First-principles data

Calculations on the recoil ejection of Ga(OH) from the surface of GaN(101̄0) with one OH on each top Ga and one H on each top N (kick along the outward normal to the group Ga(OH) as a whole, which has 3 Ga-N bonds to the surface and whose Ga lies 2.15 Å below the highest atom, 0.99 nm² cell at 0 K, one trajectory after a recoil of 12.06 eV) with r2SCAN molecular dynamics yield an outward normal displacement Δz of Ga(OH) at 139.3 fs of 3.51 Å.